{"formula": "Ag2Mg15Ca2", "sg": "R-3m, rhombohedral", "xc": "DFT (r2SCAN)", "formation energy [eV per atom]": -0.02}
{"formula": "LiPO2F2", "sg": "P-42_1m, tetragonal", "xc": "rev-vdW-DF2", "formation energy [eV per atom]": -2.56}
{"formula": "HgCsI3", "sg": "Pnma, orthorhombic", "xc": "r²SCAN+rVV10", "formation energy [eV per atom]": -0.93}
{"formula": "SeOF2", "sg": "Ama2, orthorhombic", "xc": "DFT (r2SCAN)", "formation energy [eV per atom]": -1.41}